First-principles data

We ran DD-RSH-CAM on S-site C in zinc-blende ZnS (F-43m) (remark: this charge state isn't settled) and found that its nearest-neighbour distance dNN of C (neighbour: S), charge +4 is 1.68 Å, its displacement of C from the lattice site in charge state +4 is 2.43 Å, its nearest-neighbour distance dNN of C (neighbour: S), charge +3 is 1.77 Å, its displacement of C from the lattice site in charge state +3 is 2.28 Å, its nearest-neighbour distance dNN of C (neighbour: S), charge +2 is 1.71 Å and its displacement of C from the lattice site in charge state +2 is 1.14 Å.